- Cl at the Σ11(332)[1-10] STGB in bcc Mo, interstitial solute, areal density 1.07 nm⁻²: r²SCAN + Landauer transport (remark: this method missed its lab check on pure metals' clean boundaries; may not be converged) segregation-induced change in GB specific resistance -0.001 fΩ m², specific resistance 0.913 fΩ m², mean electron reflectivity 52.4 %, area-normalised Landauer conductance, G/A 0.5733 ×10¹⁵ S/m²
- fcc Cu asymmetric 52.2° Σ75 GB (3 -4 0)/(2 -11 10) with H segregation, lowest-energy solute arrangement identified, 8.34 per nm²: PBEsol + Landauer transport (remark: the same calculation in r2SCAN missed its lab check on pure metals' clean boundaries; a lower structure may exist) segregation-induced change in GB specific resistance 0.183 fΩ m², specific resistance 0.378 fΩ m², mean electron reflectivity 30.6 %, area-normalised Landauer conductance, G/A 0.8107 ×10¹⁵ S/m²
- Ti at the (11-21)[1-100] symmetric tilt grain boundary in hcp Ru, solute in place of Ru, solute density per area 1.19 nm⁻²: r²SCAN + Landauer transport (remark: this method missed its lab check on pure metals' clean boundaries; may not be converged) segregation-induced change in GB specific resistance 0.062 fΩ m², specific resistance 0.458 fΩ m², mean electron reflectivity 41.8 %, area-normalised Landauer conductance, G/A 0.9116 ×10¹⁵ S/m²